Y5Sc3 (space group Cmmm, no. 65) by r2SCAN → states at the Fermi level 1.31 per eV per atom
Ba3Sr2Au2 (space group C2/m, no. 12) by r2SCAN → states at the Fermi level 0.72 per eV per atom
CaAg2SbS4 (space group I-4m2, no. 119) by r2SCAN → states at the Fermi level 0.36 per eV per atom
Y4CO (space group P2/m, no. 10) by r2SCAN+rVV10 → states at the Fermi level 0.66 per eV per atom
SrP5 (space group P21/m, no. 11) by r2SCAN → states at the Fermi level 0.36 per eV per atom
Pd3CuZn2 (space group P4/mmm) by r2SCAN → states at the Fermi level 0.24 per eV per atom
LaGa4Al (space group Cmcm) by r2SCAN → states at the Fermi level 0.39 per eV per atom
Ba4InI2Br (space group P2/m) by r2SCAN+rVV10 → states at the Fermi level 0.36 per eV per atom